Computed values

| Crystal | Case | Functional | Remark | QTAIM charge of the reacting Si atom in the transition state [e] | QTAIM charge of the reacting O atom in the transition state [e] | QTAIM charge of the reacting F atom in the transition state [e] | QTAIM charge of the reacting H atom in the transition state [e] |
|---|---|---|---|---|---|---|---|
| α-cristobalite SiO2(101) slab terminated with Cl at an areal density of 4.9 nm⁻² | etch step (*O)3SiCl + HF(g) → (*O)2SiClF + *OH (HF breaking the Si-O back bond), 1.63 nm² cell | r2SCAN+rVV10 | charges from the smooth valence density | 3.19 | -1.55 | -0.80 | 0.69 |